First-principles data

With PBEsol, we obtain for a neutral In vacancy in InGa2AlO6 in R3 (40-atom cell) a net spin moment of the cell of 2.998 μB and a largest spin moment on one atom of 0.269 μB.
Calculations on V substituting for Hf in tetragonal SrHfO3 in I4/mcm (1 in 8) with PBE yield a net spin moment of the cell of 1 μB and a largest spin moment on one atom of 0.790 μB.
With PBE+U, we obtain for substitutional hydrogen on the oxygen site (HO) in tetragonal K2NiO2 in I4/mmm, no. 139 (under -1% of biaxial strain in the (001) plane, 1 in 10) a net spin moment of the cell of 9 μB and a largest spin moment on one atom of 1.401 μB.
Calculations on a neutral N vacancy (site 1 of 2) in orthorhombic MgSiN2 in Pna21 (32-atom cell) with r2SCAN yield a net spin moment of the cell of 1 μB and a largest spin moment on one atom of 0.071 μB.